Computed values

Formula; Space group; System; Functional; Remark; Result
tetragonal ordered In0.5Al0.5P; P-4m2; point defect Bi_P, Δμ_i = 0 for all elements, relative to the elemental phases; HSE06; not checked against measurements; "formation energy with Fermi level in mid gap 1.68 eV; most stable charge with Fermi level in mid gap 0.00 e; formation energy with Fermi level at valence band top (charge 0) 1.68 eV"
rhombohedral GaInZnO4; R3m; point defect K_In, ordered approximant, 1e20 defects/cc, each with charge -2, excl. free-carrier scattering, directional avg.; PBEsol (partly with r2SCAN force constants) + T-matrix and Boltzmann transport; "the same calculation in r2SCAN missed its lab check on dopants that give free carriers; the defect's scattering is probably a little low; the real, disordered material conducts heat much less well"; "lattice thermal conductivity at 300 K (free paths limited by boundaries to 20 nm) 4.97 W/(m K); lattice thermal conductivity at 300 K (free paths limited by boundaries to 100 nm) 8.54 W/(m K); lattice thermal conductivity at 300 K (free paths limited by boundaries to 1000 nm) 14.0 W/(m K)"
4H-SiC; -; Ga_Si-Ti_Si complex, 4H polytype, charge 0, spin 1/2, on the hexagonal site of Si and the quasi-cubic site of Si, about Cs symmetry, nucleus: Ti with 4 C at 1.97 to 2.01 Å, part of the defect, 3.7 Å from the atom with the most spin; HSE06; "not checked against measurements; probably depends on the cell's size"; "quadrupole coupling eQVzz/h of ⁴⁷Ti 15.2 MHz; field-gradient asymmetry η 0.54"
reaction of SiH2Cl2 with CH3C(O)OH to form SiHCl2OC(CH3)(O) and H2 in the gas phase; -; -; r2SCAN-D4//ωB97X-D3(BJ); the same calculation in ωB97M-V missed its lab check on activation energies; activation enthalpy at 298 K (from separated reactants, singlet path) 52.0 kJ/mol